## bare WC(0001), ending in W, ordered monolayer of the amine C10H6F17N (R-NH2 → RNH2*, R = 1H,1H,2H,2H-perfluorodecyl), surface density 3.42 molecules per nm², 1 in each cell
BEEF-vdW on rev-vdW-DF2 geometries results
remark: not checked against measurements
SAM formation energy per molecule vs the unfunctionalized surface and gas-phase precursor (negative if exothermic): -1.89 eV
φ (uncoated substrate): 5.10 eV